Simulation summary

N2* on F-precovered Ir(111), 13.6 F nm⁻², surface cell area 1.03 nm² by rev-vdW-DF2 -> shortest N–Ir bond length between adsorbate and surface 1.99 Å, length of the N–N bond in the adsorbed state 1.11 Å